Simulation summary

With r²SCAN+rVV10, we obtain for InS<sub>2</sub> (C2/m) a ΔE<sub>f</sub> of -0.57 eV atom⁻¹.
With DFT (r2SCAN), we obtain for LaPd2Au (Pmma) a ΔE<sub>f</sub> of -0.80 eV atom⁻¹.
Calculations on Ca<sub>2</sub>Co<sub>12</sub>Si<sub>7</sub> (P-6) with DFT (r2SCAN) yield a ΔE<sub>f</sub> of -0.35 eV atom⁻¹.
Calculations on SrAg<sub>4</sub>Ga<sub>2</sub> (I4/mmm) with r²SCAN+rVV10 yield a ΔE<sub>f</sub> of -0.15 eV atom⁻¹.
Calculations on Ta<sub>6</sub>Cr<sub>3</sub>Co<sub>3</sub>C<sub>2</sub> (Imm2) with DFT (r2SCAN) yield a ΔE<sub>f</sub> of -0.28 eV atom⁻¹.
Calculations on Pa<sub>15</sub>SnN<sub>16</sub> (Im-3m) with DFT (r2SCAN) yield a ΔE<sub>f</sub> of -1.62 eV atom⁻¹.
Calculations on CsFeF3 (C2/c) with r²SCAN+U yield a ΔE<sub>f</sub> of -2.76 eV atom⁻¹.
With DFT (r2SCAN), we obtain for Na<sub>4</sub>Ti<sub>5</sub>O<sub>12</sub> (Cm) a ΔE<sub>f</sub> of -2.94 eV atom⁻¹.
Calculations on perovskite DyGaO<sub>3</sub> with DFT (r2SCAN) yield a ΔE<sub>f</sub> of -3.01 eV atom⁻¹.
With HSEsol, we obtain for K4CS4 (P-43m) (no spin) a ΔE<sub>f</sub> of -0.61 eV atom⁻¹.
Calculations on Cs2CaBr4 (I4/mmm) with DFT (r2SCAN) yield a ΔE<sub>f</sub> of -2.20 eV atom⁻¹.
With DFT (r2SCAN), we obtain for Mg<sub>5</sub>ZnO<sub>6</sub> (C2/m) a ΔE<sub>f</sub> of -2.76 eV atom⁻¹.
Calculations on Sm3TmO6 (Ia-3) with r²SCAN+rVV10 yield a ΔE<sub>f</sub> of -3.84 eV atom⁻¹.
With DFT (r2SCAN), we obtain for Hf<sub>2</sub>SiAs<sub>3</sub> (P-4m2) a ΔE<sub>f</sub> of -0.81 eV atom⁻¹.
With r²SCAN+rVV10, we obtain for La2Te (R-3m) a ΔE<sub>f</sub> of -1.06 eV atom⁻¹.
Calculations on Mg<sub>3</sub>WN<sub>4</sub> (Pmn2<sub>1</sub>) with hybrid DFT (HSE06) yield a ΔE<sub>f</sub> of -0.91 eV atom⁻¹.
With r²SCANh, we obtain for Bi<sub>15</sub>ScZr<sub>8</sub>O<sub>40</sub> (P1) a ΔE<sub>f</sub> of -2.23 eV atom⁻¹.
Calculations on SrPb<sub>3</sub>S<sub>4</sub> (R-3m) with hybrid DFT (HSE06) yield a ΔE<sub>f</sub> of -1.00 eV atom⁻¹.
Calculations on Zr<sub>6</sub>CoAl<sub>2</sub> (P-62m) with DFT (r2SCAN) yield a ΔE<sub>f</sub> of -0.33 eV atom⁻¹.
Calculations on Os16Ga48O (Fmmm) (no spin) with DFT (r2SCAN) yield a ΔE<sub>f</sub> of -0.30 eV atom⁻¹.
With DFT (r2SCAN), we obtain for ScAlO3 (Pm-3m) a ΔE<sub>f</sub> of -3.14 eV atom⁻¹.
Calculations on ordered Mg<sub>0.75</sub>Hg<sub>0.25</sub>S (I-42m) with hybrid DFT (HSE06) yield a ΔE<sub>f</sub> of -1.24 eV atom⁻¹.
With r²SCANh, we obtain for ordered Zn<sub>2</sub>Zr<sub>0.125</sub>Ti<sub>0.875</sub>O<sub>4</sub> (C2/m) a ΔE<sub>f</sub> of -2.39 eV atom⁻¹.
Calculations on NaAgBi (P4/nmm) with r²SCAN+rVV10 yield a ΔE<sub>f</sub> of -0.17 eV atom⁻¹.
Calculations on NbPtMoS<sub>7</sub> (C2/m) (NSP calculation) with r²SCAN+D4 yield a ΔE<sub>f</sub> of -0.68 eV atom⁻¹.
With DFT (r2SCAN), we obtain for Mn<sub>5</sub>Zn<sub>2</sub>Si (I4/mmm) a ΔE<sub>f</sub> of -0.13 eV atom⁻¹.
Calculations on InSb<sub>7</sub>(PO<sub>4</sub>)<sub>8</sub> (Cm) with rev-vdW-DF2 yield a ΔE<sub>f</sub> of -1.96 eV atom⁻¹.
With r²SCAN+rVV10, we obtain for La<sub>2</sub>O(CN<sub>2</sub>)<sub>2</sub> (C2/c) a ΔE<sub>f</sub> of -1.52 eV atom⁻¹.
With hybrid DFT (HSE06), we obtain for K<sub>2</sub>MgSnS<sub>4</sub> (I-4) a ΔE<sub>f</sub> of -1.15 eV atom⁻¹.
With DFT (r2SCAN), we obtain for Sc<sub>5</sub>Si<sub>4</sub> (Pnma) a ΔE<sub>f</sub> of -0.82 eV atom⁻¹.
Calculations on Ge2Te3 (C2/c) with r²SCAN+rVV10 yield a ΔE<sub>f</sub> of -0.01 eV atom⁻¹.
Calculations on PSe (Pbcn) with r²SCAN+D4 yield a ΔE<sub>f</sub> of -0.01 eV atom⁻¹.